DFT results

Formula  Case  Method  Remark  Adsorption energy (negative if bound) [eV]
MeOH adsorbed on Si(100)-(2×1), with one H on each dimer atom  adsorbed as the whole molecule, 0.85 per square nanometre  RPA+rSE@PBEsol//r²SCAN+rVV10  not checked against measurements  -0.32
EtNH2 adsorbed on amorphous Al2O3 with 7.2 OH per nm²  coverage 0.90 per nm², intact  ωB97M-V//r²SCAN+rVV10  not checked against measurements; one small patch, and a learned potential made the glass; the surface is metastable, as it has a lower form  -1.49